| crystal | space group | system | functional | remark | result |
|---|---|---|---|---|---|
| AgCd₂AlSe₄ | I-42m | - | PBEsol | - | CBM effective mass 0.09 m₀ |
| BeHgS₂ | I-42d | - | HSE06 | - | theoretical largest energy gap near the Fermi level 2.520 eV; theoretical occupied-unoccupied gap 2.520 eV |
| UWB₄ | Cmmm | neutral oxygen at an interstitial site (Oᵢ), 24-site supercell, all Δμ = 0 relative to the elemental phases | r2SCAN | doubtful: it includes the strain energy of another functional's geometry | E_form -0.15 eV |
| (11-20) ordered K₁.₅Na₁.₅Bi surface | P3m1 | slab thickness = 11.3 Å | PBEsol | - | E_vac − E_CBM 2.78 eV |
| (10-10) ThPtIn surface | P-62m | slab thickness = 6.5 Å | PBEsol | - | electronic DOS in a window of about ±0.2 eV centered on the Fermi energy 1.235 states/eV per atom |
| NbSn₂S₆ | R-3 | two-dimensional (2D) nanosheet, 2-layer slab | rVV10 | doubtful: the cells may differ in a second way, such as a distortion that only some of them made, so their differences needn't come from the stated change | electron work function 6.12 eV |
| ordered Mg₀.₅Cd₁.₅Sc₃Ag | I4mm | - | r2SCAN | - | B_0 73 GPa |
| (11-20) LaNiO₆I surface | P312 | slab thickness = 10.4 Å | CHGNet 0.3.0+D3(BJ) (machine-learned potential) | - | γ_surf 1.13 J/m2 |
| (110) HfMnIrRh surface | F-43m | slab thickness = 4.4 Å | PBEsol | - | mean nearest-neighbor separation 2.587 Å; slab thickness between the outermost nuclei 2.360 Å; min. internuclear distance 2.570 Å |
| (001) RbInPo surface | Cmcm | slab thickness = 5.5 Å | PBEsol | - | E_vac − E_CBM 2.49 eV |
| Hg2Zn2SeTe3 | R3m | P substituting for Se, 1 in 4 | HSE06 | - | substitution energy E_sub 1.73 eV |
| La₂Pd₆B | P-3m1 | neutral boron self-interstitial (Bᵢ), 27-site supercell, all Δμ = 0 relative to the elemental phases | r2SCAN | - | E_form 1.17 eV |